First-principles data

## Te4O9 [R-3], Te vacancy, site 18f at 0.02 0.28 0.58, in equilibrium with the phases into which the crystal would decompose
r2SCAN+rVV10 with HSE06 band edges results
remark: further charges may be stable
formation energy at the VBM for charge state -2: 8.94 eV
formation energy at the VBM for charge state -3: 11.31 eV
formation energy at the VBM for charge state -4: 13.33 eV

## CsLiHgTe₂ [I4̄m2], substitutional Mg on the Li site (MgLi), in the growth regime where the defect forms most readily
r2SCAN+rVV10 with HSE06 band edges results
formation energy at the VBM for charge state +1: -0.73 eV
formation energy at the VBM for charge state 0: 0.76 eV
formation energy at the VBM for charge state -1: 2.75 eV

## As₂Te₂Se [R3̄m], Se monovacancy (VSe), in the growth regime where the defect forms most readily
r2SCAN+rVV10 with HSE06 band edges results
remark: further charges may be stable
formation energy at the VBM for charge state +2: 0.14 eV
formation energy at the VBM for charge state 0: 1.23 eV

## Ba4PtTi2O10 [Cmce], Pt on Ba's site, site 8f at 0 0.23 0.1, in the growth that favours it most
r2SCAN with HSE06 band edges results
formation energy at the VBM for charge state +2: 1.15 eV
formation energy at the VBM for charge state +1: 1.62 eV
formation energy at the VBM for charge state 0: 2.72 eV
formation energy at the VBM for charge state -1: 5.21 eV
formation energy at the VBM for charge state -2: 7.10 eV